Cd<sub>3</sub>AsCl<sub>3</sub> (#6) by r2SCAN+D4 -> calculated smallest direct gap 1.246 eV
In<sub>2</sub>ZnY (#129) by r²SCAN -> density of states within about 0.2 eV of the Fermi level 0.388 states/eV per atom
CrMn2Pd (Fm-3m), on the lattice of CrMn2Ni by LDA (VWN) (remark: doubtful) -> magnetic moment 1.10 μB/atom
Hf4WN4 (I4/m), +2.4% biaxial strain in the (100) plane by r²SCAN -> density of states within about 0.2 eV of the Fermi level 0.165 states/eV per atom, mean in-plane stress, positive in tension 11.48 GPa
FeRhPdMn (I-4m2), at 9 GPa by GGA-PBEsol -> change in volume -4.395 %
ErZrBi (P4/nmm) by MGGAC -> spin polarisation near the Fermi level -67.40 %, largest spin moment on one atom 2.585 μB
nickel monosilicide (#59), sheared by +3.38% between the [001] and [010] axes by r²SCAN -> density of states within about 0.2 eV of the Fermi level 0.260 states/eV per atom, mean Fermi velocity 6.112 10⁵ m/s, energy relative to the unstrained cell 5.554 meV/atom, shear stress 4.643 GPa
Co<sub>5</sub>Rh (#189) by GGA-PBEsol (remark: without LO-TO splitting) -> highest zone-center phonon 273 cm-1